Computed values

With r2SCAN with semicore states, we obtain for an In atom (bonded to 6 O at 2.14 to 2.34 Å) in a-InGaZnO4 model prepared by cooling at 3 K/ps (melt-quench model no. 2, without defects) (remark: such values missed their lab check, which had only other elements; a learned potential made the glass) a quadrupole coupling C_Q of ¹¹⁵In of 222 MHz.